compound & space group & system & method & remark & result \\
\hline
Pb4S2SeTe & C2/m & - & r2SCAN+SOC & - & calculated smallest direct gap 0.207 eV \\
K2NaInF6 & I4/m & - & LDA & - & calculated band-gap energy 5.28 eV \\
FeNi$_4$ & No. 71 & -1.5% equibiaxial strain in (100) & AM05 & - & electronic DOS in a window of about ±0.2 eV centered on the Fermi energy 1.222 states/eV per atom; spin polarization near E$_F$ -72.97 %; largest local spin magnetic moment μ$_{spin}$ 2.644 μB \\
Ga$_4$AlBN$_6$ & No. 146 & - & PET-OMAD-S (machine-learned potential) & - & lowest zone-center optical phonon frequency (negative if imaginary) 158.0 cm⁻¹ \\
LaPt3Cu2 & P6/mmm & - & MACE-MPA-0 (machine-learned potential) & without LO-TO splitting & top zone-centre optical mode 239 cm⁻¹ \\
HfPdCuIn & F-43m & +3% biaxial strain in the (110) plane & HSE06 & - & average volume per atom 17.6 A^3/atom \\
MgCdHg2S4 & Pm & - & LDA & - & formation energy per atom -0.66 eV/atom \\
KTlAu$_2$Te$_2$ & No. 12 & - & PBEsol & - & calculated band-gap energy 0.00 eV \\